DFT results

Formula; Space group; Method; Result
CsKTlBi; F-43m; r2SCAN+rVV10; "shortest Cs–K distance 3.67 angstrom; shortest K–Bi distance 3.67 angstrom; shortest Tl–Bi distance 3.67 angstrom"
TiNb(PO4)3; R3c; r2SCAN; "shortest P–O distance 1.51 angstrom; shortest Ti–O distance 1.91 angstrom; shortest Nb–O distance 1.94 angstrom"
Mn8Si2B3; Pmmn; r2SCAN; "nearest-neighbour B–B distance 1.78 angstrom; shortest Mn–B distance 2.06 angstrom; shortest Mn–Si distance 2.43 angstrom"
CsK3Cu2As2; Pm; r2SCAN+rVV10; "shortest Cu–As distance 2.32 angstrom; shortest K–As distance 3.36 angstrom; shortest K–Cu distance 3.42 angstrom; shortest Cs–K distance 3.49 angstrom"
HgTl2Te; R-3m; r2SCAN+rVV10; "shortest Hg–Tl distance 3.22 angstrom; shortest Tl–Te distance 3.28 angstrom"
YZr2Ga9; P4/mmm; r2SCAN; "nearest-neighbour Ga–Ga distance 2.88 angstrom; shortest Zr–Ga distance 2.88 angstrom; shortest Y–Ga distance 2.93 angstrom"
Cs3SrV2F9; P-3m1; r2SCAN+U; "shortest V–F distance 2.09 angstrom; shortest Sr–F distance 2.39 angstrom; shortest Cs–F distance 3.09 angstrom"
Na2Fe(CO3)(PO4); P21/m; r2SCAN+U; "shortest C–O distance 1.24 angstrom; shortest P–O distance 1.53 angstrom; shortest Fe–O distance 1.99 angstrom; shortest Na–O distance 2.24 angstrom"
Ba2MgOsO6; Fm-3m; r2SCAN; "shortest Os–O distance 1.93 angstrom; shortest Mg–O distance 2.11 angstrom; shortest Ba–O distance 2.86 angstrom"
C12H15Cl2NO4; P-1; r2SCAN+rVV10; "shortest H–N distance 1.04 angstrom; shortest C–H distance 1.08 angstrom; shortest C–O distance 1.25 angstrom; nearest-neighbour C–C distance 1.38 angstrom; shortest C–Cl distance 1.74 angstrom"
ZrTiSi2; Pmn21; r2SCAN; "nearest-neighbour Si–Si distance 2.43 angstrom; shortest Ti–Si distance 2.58 angstrom; shortest Zr–Si distance 2.70 angstrom"
Ca3Mg2Ag; P4/mmm; r2SCAN; "shortest Ca–Ag distance 3.22 angstrom; shortest Ca–Mg distance 3.40 angstrom"
CuAl; Pnma; r2SCAN; shortest Cu–Al distance 2.49 angstrom
La4Te7; P-42m; r2SCAN+rVV10; "nearest-neighbour Te–Te distance 3.17 angstrom; shortest La–Te distance 3.28 angstrom"
CsAs2Se3; Pnma; r2SCAN+rVV10; "shortest As–Se distance 2.35 angstrom; shortest Cs–Se distance 3.56 angstrom"
CaPtGeO6; P-31c; r2SCAN; "shortest Ge–O distance 1.89 angstrom; shortest Pt–O distance 1.95 angstrom; shortest Ca–O distance 2.36 angstrom"
Cr3Fe2Si2; R3m; r2SCAN; "shortest Fe–Si distance 2.39 angstrom; nearest-neighbour Cr–Cr distance 2.42 angstrom"
La5Pb4; Pnma; r2SCAN; "nearest-neighbour Pb–Pb distance 3.18 angstrom; shortest La–Pb distance 3.28 angstrom"
HfW2Fe9; R-3m; r2SCAN; "nearest-neighbour Fe–Fe distance 2.38 angstrom; shortest W–Fe distance 2.74 angstrom; shortest Hf–Fe distance 2.78 angstrom"
YPaPu2N4; P2/m; r2SCAN; "shortest Pa–N distance 2.35 angstrom; shortest Y–N distance 2.43 angstrom; shortest Pu–N distance 2.52 angstrom"
CuCoO3; R-3; r2SCAN+U; "shortest Co–O distance 1.90 angstrom; shortest Cu–O distance 1.94 angstrom"
Sr2Pd2Pb; C2/c; r2SCAN; "nearest-neighbour Pd–Pd distance 2.73 angstrom; shortest Pd–Pb distance 2.81 angstrom; shortest Sr–Pd distance 3.20 angstrom"
NiIr4; I4/m; r2SCAN; "nearest-neighbour Ir–Ir distance 2.66 angstrom; shortest Ni–Ir distance 2.67 angstrom"
KCr3Te3; P6_3/m; r2SCAN; "shortest Cr–Te distance 2.75 angstrom; shortest K–Te distance 3.68 angstrom"
Ca2Ag4In3; Cmce; r2SCAN; "shortest Ag–In distance 2.80 angstrom; shortest Ca–Ag distance 3.19 angstrom"
Ba2Zr6PCl17; I4/m; r2SCAN+rVV10; "shortest Zr–P distance 2.39 angstrom; shortest Zr–Cl distance 2.57 angstrom; shortest Ba–Cl distance 3.20 angstrom"
FeCuSb; C2/m; r2SCAN; "shortest Fe–Cu distance 2.47 angstrom; shortest Fe–Sb distance 2.66 angstrom"
Y2BiTe; R-3m; r2SCAN+rVV10; "shortest Y–Bi distance 3.10 angstrom; shortest Y–Te distance 3.12 angstrom"
Fe2PdPt6; C2/m; r2SCAN; "shortest Fe–Pt distance 2.69 angstrom; shortest Pd–Pt distance 2.71 angstrom; nearest-neighbour Pt–Pt distance 2.71 angstrom"
V5W2Cr; I4/mmm; r2SCAN; "shortest V–Cr distance 2.61 angstrom; nearest-neighbour V–V distance 2.61 angstrom; shortest V–W distance 2.61 angstrom"
Ba3InP; C2/m; r2SCAN+rVV10; "nearest-neighbour In–In distance 2.90 angstrom; shortest Ba–P distance 3.06 angstrom"
B2 HoHg; -; r2SCAN; shortest Ho–Hg distance 3.18 angstrom